Simulation summary

Crystal  Symmetry  Case  Method  Volume per atom [Å³/atom]
orthorhombic In<sub>2</sub>ScY<sub>3</sub>N<sub>6</sub>  Pmmm  +1% biaxial strain in the (001) plane  r2SCAN meta-GGA  13.8